Calculated properties

Crystal  Space group  Method  Remark  Result
Na7In3Se8  P-1  r2SCAN+rVV10  -  second-order elastic constant C45 -2.2 GPa; second-order elastic constant C46 -3.2 GPa; second-order elastic constant C56 -2.7 GPa
MgUF₅  C2/c  r2SCAN+U  -  U 6d electron count per atom (filled states) 0.9; band center ε_6d − E_VBM of occupied U states -7.53 eV; U 5f electron count per atom (filled states) 3.2; band center ε_5f − E_VBM of occupied U states -0.19 eV; F 2p electron count per atom (filled states) 5.6; band center ε_2p − E_VBM of occupied F states -6.94 eV
MgPt₇Ge₂Bi₂  I4/mmm  DFT (r2SCAN)  -  reflectivity at 450 nm 64 %; reflectivity at 550 nm 61 %; reflectivity at 633 nm 60 %; reflectivity at 650 nm 60 %
Pd4AgTe  P21/m  DFT (r2SCAN)  -  density of states at the Fermi level with spin-orbit coupling 0.46 per eV per atom
SrNi9P5  P63/mmc  DFT (r2SCAN)  -  maximum ρλ over the transport axes 34.3 ×10⁻¹⁶ Ω m²
RbLaHgS3  Cmcm  r2SCAN+rVV10  -  ⟨V_Bader⟩(Rb) 28.3 Å^3; ⟨V_Bader⟩(La) 20.9 Å^3; ⟨V_Bader⟩(Hg) 23.4 Å^3; ⟨V_Bader⟩(S) 33.0 Å^3
Hf2Pd9In  P4/mmm  DFT (r2SCAN)  -  E_form -0.8 eV atom⁻¹
NdMn₂Ge₂  I4/mmm  DFT (r2SCAN)  -  E_form -0.6 eV atom⁻¹
Li₄PbGeO₆  C2  DFT (r2SCAN)  -  ⟨V_Bader⟩(Li) 3.1 Å^3; ⟨V_Bader⟩(Pb) 13.3 Å^3; ⟨V_Bader⟩(Ge) 6.2 Å^3; ⟨V_Bader⟩(O) 14.2 Å^3
Sr₂Pb₂Cu₂RuO₈Cl  P4/mmm  DFT (r2SCAN)  -  atomic volume 14 Å^3/atom
Nb5Ge3B  P63/mcm  DFT (r2SCAN)  -  magnitude of CQ(B) 0.610 MHz; highest B NQR frequency 0.305 MHz
BaAgGaF₆  P312  r2SCAN shifted to the HSE06 gap  -  direct optical absorption onset E_onset at 1 μm⁻¹ 6.24 eV; calculated absorption onset energy minus bandgap 1.46 eV; direct optical absorption onset E_onset at 10 μm⁻¹ 8.19 eV; direct optical absorption coefficient α at λ = 589 nm 0.00 per μm; limiting efficiency of a 0.5-micrometre-thick solar cell based on the direct absorption spectrum 0.0 %
PdIr5S8  F-43m  DFT (r2SCAN)  -  atomic volume 17 Å^3/atom
Al₂(HPO₃)₃·4H₂O  P2₁  r2SCAN shifted to the HSE06 gap  -  static refractive index n(0) 1.53; high-frequency dielectric constant 2.33; n(589 nm) 1.54; birefringence Δn at long wavelengths 0.009; Δn(589 nm) 0.009; Abbe's number 80
CsK₂AlF₆  P2₁/c  DFT (r2SCAN)  -  calculated bandgap 7.0 eV
NbV₅Rh₂  P4̄m2  DFT (r2SCAN)  -  Nb 4d electron count per atom (filled states) 4.4; centroid of the occupied Nb 4d PDOS (EF = 0) -2.56 eV; V 3d electron count per atom (filled states) 3.9; centroid of the occupied V 3d PDOS (EF = 0) -1.80 eV; Rh 4d electron count per atom (filled states) 8.2; centroid of the occupied Rh 4d PDOS (EF = 0) -3.69 eV
Na₂AgCuF₈  P1̄  r2SCAN shifted to the HSE06 gap  -  refractive index at 49° from [001] at a wavelength of 589 nm 1.39; index of refraction at 42° to the a-axis for a wavelength of 589 nm 1.74; refractive index at 41° from [001] at a wavelength of 589 nm 1.77
MoCoNi₁₄  Amm2  r2SCAN + spin-orbit coupling  -  m_orb(Mo) for M ∥ b -0.001 μB; m_orb(Co) for M ∥ b 0.062 μB; orbital moment of Mo for c-axis magnetisation -0.006 μB; orbital moment of Co for c-axis magnetisation 0.056 μB
CaBi₂UO₈  Cmmm  DFT (r2SCAN)  -  calculated electronic band gap Eg with SOC included 0.00 eV
calcium heptafluorotantalate (CaTaF₇)  P2₁/m  DFT (r2SCAN)  -  me* 14.00 m0
Mg₄PdGa  I422  DFT (r2SCAN)  metallic, and in good metals electrons carry most of the heat  ratio of bulk modulus to shear modulus 2.82; compressional wave velocity 4.88 km s⁻¹; transverse acoustic velocity 2.39 km s⁻¹; mean sound velocity vm 2.69 km s⁻¹; Debye temperature θD 299 K; κL,min 0.75 W/m-K
triiron silicide (Fe₃Si)  I4/mmm  DFT (r2SCAN)  -  optical absorption per unit volume of a small spherical particle in water between 400 and 700 nm 16 μm²/μm³; optical absorption per unit volume of a small spherical particle in water between 700 and 1350 nm 3.7 μm²/μm³
Sc₆RuP₂  P6̄2m  DFT (r2SCAN)  -  d(log moment)/d(log volume) 0.44; bulk modulus under hydrostatic loading 93.9 GPa
ordered KI₀.₅Cl₀.₅  R3̄m  r2SCAN+rVV10  -  E_form -2.0 eV atom⁻¹